Simulation summary

| Formula | System | Theory | Remark | Reaction energy of the ligand's uptake [eV] |
|---|---|---|---|---|
| bare (111) facet of bixbyite-structured In2O3 | reaction InCl3(NH3)* + NH3(g) → InCl3(NH3)2* at a top In atom (originally bonded to 5 O), 1.78 nm^2 surface supercell | rev-vdW-DF2//r2SCAN+rVV10 | not checked against measurements; a state may be metastable | -1.12 |
| CuI(110) | reaction Cu* + pyridine(g) → Cu(py)* (py = pyridine) at a top Cu atom (originally bonded to 3 I), 1.52 nm² cell | HSE06-D3(BJ)//r2SCAN+rVV10 | not checked against measurements; includes a rearrangement of the surface | -1.01 |
| five-coordinate site of α-AlF3(01-12) | reaction Al(hfac)* + F* + Hhfac(g) → Al(hfac)2* + HF(g) at a top Al atom (originally bonded to 5 F), 1.92 nm^2 surface supercell | rev-vdW-DF2//r2SCAN+rVV10 | not checked against measurements; a state may be metastable | 1.22 |
| fluorinated ZnO(10-10) in the wurtzite structure, 11.9×10¹⁴ F/cm² | reaction Zn(CH3)* + F* + Al(CH3)3(g) → Zn(CH3)2* + AlF(CH3)2(g) at a top Zn atom (originally bonded to 4 F and 1 O), 1.34 nm^2 surface supercell | RPBE//r2SCAN+rVV10 | not checked against measurements; a state may be metastable; the surface is metastable, as it has a lower form | -0.17 |
| adsorbate-free hexagonal La2O3(0001) surface | reaction LaCl3* + PEt3(g) → LaCl3(PEt3)* at a top La atom (originally bonded to 6 O), 1.20 nm^2 surface supercell | rev-vdW-DF2//r2SCAN+rVV10 | not checked against measurements; a state may be metastable | -0.50 |
| surface-fluorinated bixbyite Y2O3(111) (F coverage: 3.1 atoms/nm²) | reaction Y* + F* + Sn(acac)2(g) → Y(acac)* + SnF(acac)(g) at a top Y atom (originally bonded to 3 O and 3 F), 1.94 nm^2 surface supercell | HSE06-D3(BJ)//r2SCAN+rVV10 | not checked against measurements; a state may be metastable | -0.12 |
| adsorbate-free β-Ga2O3(010) | reaction Ga* + CH3COOH(g) → Ga(CH3COO)* + H* (on O) at a top Ga atom (originally bonded to 3 O), 1.37 nm^2 surface supercell | rev-vdW-DF2//r2SCAN+rVV10 | not checked against measurements; the surface is metastable, as it has a lower form | -3.11 |
| (010)-oriented YF3 surface | reaction YCl* + F* + HCl(g) → YCl2* + HF(g) at a top Y atom (originally bonded to 8 F), 1.66 nm^2 surface supercell | RPBE//r2SCAN+rVV10 | not checked against measurements | 0.33 |